Calculated properties

compound; symmetry; theory; mean atomic volume [Å3/atom]
InAl5P6; No. 157; PET-OMAD-S (machine-learned potential); 21.2